First-principles data

F_O in amorphous In-Ga oxide (In:Ga = 1:2), at an O site originally bonded to Ga at 1.83 Å, In at 2.06 Å, In at 2.15 Å by HSE06 (relaxed in HSE06) (remark: a learned potential made the glass; not checked against measurements; one site in one model) => V_O filling energy per ½F2 (charge 0 vacant, +1 occupied, εF at the CBM, negative if energy is released) -3.31 eV, V_O filling energy per ½F2 (charge +2 vacant, +1 occupied, εF at the CBM, negative if energy is released) -3.74 eV